DFT results

* PdNi$_{2}$Sn in P4/mmm, #123: PBEsol formation energy from the elements -0.30 eV/atom